Simulation summary

Task: estimate the HSE06 result for Sc4AsSb2Bi (P2/m) (-3.6% biaxial strain in the (001) plane).
Answer: DOS near EF (about ±0.2 eV) 0.121 states/eV per atom, strain-induced change in total energy 25.89 meV/atom and average of the two in-plane principal stresses (tension taken as positive) -4.813 GPa

Q: What does vdW-DF3-opt1 give for LaPtPdAu (#47)?
A: The DOS near EF (about ±0.2 eV) is 0.281 states/eV per atom and the avg. Fermi velocity vF is 4.807 10⁵ m/s.